Q: What does r2SCAN+U+rVV10 give for triclinic Co₂MnO₆ (P1̄, #2)?
A: The ratio of bulk to shear moduli (K/G) is 1.69, the longitudinal acoustic velocity is 5.41 km/s, the transverse speed of sound is 3.11 km/s, the average sound velocity is 3.45 km/s, the Debye temp. is 476 K and the minimum lattice thermal conductivity is 1.4 W/m-K.

Task: estimate the r2SCAN result for monoclinic RuSi (P2₁/c, #14).
Answer: nearest-neighbour Ru–Si distance 2.42 Å

Q: What does r2SCAN give for monoclinic CaCoGa₃ (C2/m, #12)?
A: The nearest-neighbour Co–Ga distance is 2.39 Å, the closest Ga–Ga contact distance is 2.40 Å and the nearest-neighbour Ca–Ga distance is 3.05 Å.

Task: estimate the r2SCAN with spin–orbit coupling result for monoclinic ZrSn(PO₄)₂ (C2/m, #12).
Answer: spin splitting of the valence band 0.00 meV, spin-splitting coefficient α_VB 0.00 eV Å, conduction-band spin splitting 0.00 meV and spin-splitting parameter α of the conduction band 0.00 eV Å

Task: estimate the r2SCAN+rVV10 result for orthorhombic C₁₂H₁₂N₂O₇ (P2₁2₁2, #18).
Answer: V_zz(N) -2.91 ×10²¹ V/m², asymmetry parameter η of the N EFG tensor 0.97, N quadrupolar coupling constant C_Q (absolute value) 1.44 MHz and highest nuclear quadrupole resonance frequency of nitrogen 1.43 MHz

Task: estimate the r2SCAN+rVV10 result for KAg2BiCl6 (R3).
Answer: ab-plane effective electron mass 0.99 m0 and effective electron mass in the c direction 23 m0

Q: What does r2SCAN+U+rVV10 give for Ni(OH)Cl (R3m)?
A: The magnetic moment per atom is 0.00 Bohr magnetons per atom.

Task: estimate the r2SCAN+rVV10 result for triclinic C₁₅H₁₂Br₂N₂ (P1̄, #2).
Answer: E_form 0.03 eV per atom

Q: What does r2SCAN give for tetragonal Y₂Ru₅Al₉ (I4/mmm, #139) (remark: metallic, and in good metals electrons carry most of the heat)?
A: The ratio of bulk to shear moduli (K/G) is 1.52, the longitudinal acoustic velocity is 6.76 km/s, the transverse speed of sound is 4.00 km/s, the average sound velocity is 4.43 km/s, the Debye temp. is 527 K and the minimum lattice thermal conductivity is 1.3 W/m-K.

Q: What does r2SCAN give for orthorhombic Fe₃Ni₂Pd₃ (Pmmm, #47)?
A: The unscreened plasma frequency is 5.86 eV, the RMS Fermi velocity is 5.61 ×10⁵ m/s, the interconnect figure of merit ρλ is 10.6 ×10⁻¹⁶ Ω m², the lowest plasma frequency ω_p is 5.60 eV, the highest plasma frequency ω_p in any direction is 6.10 eV and the product of bulk resistivity and mean free path (ρ_0λ) along the optimal axis is 9.61 ×10⁻¹⁶ Ω m².

Q: What does r2SCAN give for triclinic SiAt₄O₁₂ (P1̄, #2)?
A: The E_hull is 100 meV atom⁻¹, the ρ_calc is 7.34 g cm⁻³ and the spin-orbit-corrected formation energy per atom is -0.576 eV per atom.

Q: What does r2SCAN+U give for Ba2GdPuO6 (Fm-3m)?
A: The asymmetry parameter η of the O EFG tensor is 0.01, the O quadrupolar coupling constant C_Q (absolute value) is 0.243 MHz and the highest nuclear quadrupole resonance frequency of oxygen is 0.073 MHz.

Task: estimate the r2SCAN result for tetragonal Pt₄Si (I4/m, #87).
Answer: optical absorption per unit volume of a small spherical particle in water between 400 and 700 nm 20 μm²/μm³ and optical absorption per unit volume of a small spherical particle in water between 700 and 1350 nm 4.5 μm²/μm³

Task: estimate the r2SCAN result for tetragonal HfPdGa₂ (P4/mmm, #123).
Answer: hafnium 5d density of states at the Fermi energy per eV per hafnium atom 0.75, palladium 4d density of states at the Fermi energy per eV per palladium atom 0.32, gallium 4s density of states at the Fermi energy per eV per gallium atom 0.039 and gallium 4p density of states at the Fermi energy per eV per gallium atom 0.19

Task: estimate the r2SCAN result for orthorhombic CaMgSiO₄ (Pnma, #62) (remark: elastically unstable).
Answer: ρ_calc 3.28 g cm⁻³
Experiment gives it a density of 3.06 g/cm³ (monticellite (olivine type)).

Q: What does r2SCAN give for orthorhombic WRuRhIr (Pmmm, #47)?
A: The average atomic basin volume of tungsten from Bader analysis is 12.7 Å^3, the average atomic basin volume of ruthenium from Bader analysis is 13.8 Å^3, the average atomic basin volume of rhodium from Bader analysis is 14.0 Å^3 and the average atomic basin volume of iridium from Bader analysis is 16.2 Å^3.

Q: What does r2SCAN shifted to the HSE06 gap give for orthorhombic Li₄TaN₃ (Ibca, #73)?
A: The n (E ∥ a, λ = 589 nm) is 2.24, the index of refraction along b at a wavelength of 589 nm is 2.30 and the refractive index along the c axis at 589 nm is 2.37.

Q: What does r2SCAN give for monoclinic Cs₂RbCo(CN)₆ (P2₁/c, #14)?
A: The C11 is 20.0 GPa, the C12 is 15.8 GPa, the C13 is 10.4 GPa, the C22 is 28.9 GPa, the C23 is 10.3 GPa and the C33 is 23.3 GPa.

Q: What does r2SCAN give for tetragonal K₂LaTa₅O₁₅ (P4/mbm, #127)?
A: The V_zz(K) is 1.64 ×10²¹ V/m², the asymmetry parameter η of the K EFG tensor is 0.44, the K quadrupolar coupling constant C_Q (absolute value) is 2.40 MHz, the highest nuclear quadrupole resonance frequency of potassium is 1.24 MHz, the V_zz(La) is 1.00 ×10²¹ V/m² and the asymmetry parameter η of the La EFG tensor is 0.00.

Task: estimate the r2SCAN+U result for monoclinic SmCoB₅O₁₀ (P2₁/c, #14).
Answer: electron DOS effective mass 26 m0, effective density of states in the conduction band at 300 K 3.4e+21 per cm³, energy of the next same-spin conduction band above the lowest conduction band 0.00 eV, energy of the opposite-spin conduction band minimum above the CBM 1.97 eV, hole eff. mass 32 m0 and valence band DOS mass 9.9 m0

Q: What does r2SCAN give for CrAu8Ga2 (C2/m)?
A: The N(E_F) is 0.28 per eV per atom.

Q: What does r2SCAN give for triclinic Ba₅La₃Ga₄O₁₆ (P1, #1)?
A: The cell volume per atom is 15.8 Å³ per atom.

Q: What does r2SCAN give for tetragonal Sc₄ZrZn (P4/mmm, #123)?
A: The average atomic basin volume of scandium from Bader analysis is 17.2 Å^3, the average atomic basin volume of zirconium from Bader analysis is 37.0 Å^3 and the average atomic basin volume of zinc from Bader analysis is 30.3 Å^3.

Task: estimate the r2SCAN+U result for orthorhombic Sr₃LaV₂O₈ (Amm2, #38).
Answer: hole eff. mass (a direction) 1.8 m0 and hole mass along the b-axis 2.5 m0